formula, system, theory, remark, core-level Ru 3d5/2 binding-energy shift (relative to the substrate's own line) [eV]
clean (110)-oriented RuAl surface, "surface Ru atom (bonded to 6 Al and 4 Ru, and to Cl of the adsorbate; 0.1 Å above the adsorbate-free surface's top heavy atom; one of 3 alike) beside reacted GeCl4 (split into ClGe (on Ru) and 3 × Cl (on Al and Ru)), surface coverage 1.00 nm⁻²", PBEsol ΔSCF on r2SCAN+rVV10 geometries, "its lab check passed, but had no case like this; other products may be lower", 0.03